crystal  system  method  remark  segregation energy from a substitutional site in bulk RuAl (negative if bound) (most stable site) [eV]
Zn substituting for Al at the Σ3 (111)[1-10] symmetric tilt grain boundary in CsCl-type RuAl  one solute atom per 0.62 nm²  PBEsol  not checked against measurements  -0.59